Computed values

An F atom (in C2F3O2; bonded to C; one of 3 alike) of the adsorbed product of the step OH* + CF3COOH → O2CCF3* + H2O on hydroxylated β-Ga2O3(010), with 5.8 terminal OH and 5.8 bridging OH per nm² (coverage 0.73 per nm²) was studied in HSE06 ΔSCF on r2SCAN+rVV10 geometries (remark: its lab check passed, but had no case like this; the product may have lower forms), where its core-level F 1s binding energy (from the vacuum level of the adsorbate-free surface, calibrated to one measured line) equals 693.42 eV. Within PBEsol ΔSCF on r2SCAN+rVV10 geometries, an F atom (in F5Mo; bonded to Mo, and to Hf of the surface) of reacted MoF6 (split into F5Mo (on Hf and O) and F (on Hf)) on fluorine-terminated m-HfO<sub>2</sub>(001) with a bridging F density of 7.6 nm⁻² (coverage = 0.95/nm2) (remark: its lab check passed, but had no case like this; one of several forms of this termination; the surface is metastable, as it has a lower form; other products may be lower) is found to have a core-level F 1s binding energy (from the vacuum level of the adsorbate-free surface, calibrated to one measured line) of 691.63 eV. Within PBEsol ΔSCF on r2SCAN+rVV10 geometries, an F atom (in F3W; bonded to W, and to W of the surface; one of 2 alike) of the adsorbed product of the step WF4* → WF3* + F* (earlier: WF6 dissociates at its bond to F, then the fragment gives F to the face) on uncovered (110) face of tungsten (coverage = 0.88/nm2) (remark: its lab check passed, but had no case like this; the product may have lower forms) is found to have a core-level F 1s binding energy (from the Fermi level, calibrated to one measured line) of 684.75 eV.